Formula; System; Method; Remark; Result
amorphous Si2N2O surface with 1.7 NH2/nm², 3.4 OH/nm² and 3.4 NH/nm²; etch step (*N)(*O)2Si(NH2) + HCl(g) → (*O)2SiCl(NH2) + *NH (HCl breaking the Si-N back bond), fourfold-coordinated Si, initially 1.63/1.64 Å from its O neighbors and 1.71/1.72 Å from its N neighbors, 1.72 Å bond dissociates, 1.18 nm² simulation cell; r²SCAN+rVV10; "its edge-sharing tetrahedra may be unusually reactive; one patch of a glass that a learned potential made; one site of one small amorphous model; the surface is metastable, as it has a lower form"; "product Si-Cl bond length (new bond) 2.11 Å; product N-H bond length (new bond) 1.01 Å"
H-terminated Si(110) (one H per surface Si atom); etch step (*Si)(*SiH)2SiH + Cl2(g) → (*Si)(*SiH)SiHCl + *SiHCl (Cl2 breaking the Si-Si chain bond), cell area 1.25 nm²; r²SCAN+rVV10; -; "product Si–Cl bond length (shorter of the two newly formed bonds) 2.07 Å; length of the longer of the two newly formed Si-Cl bonds in the product 2.07 Å"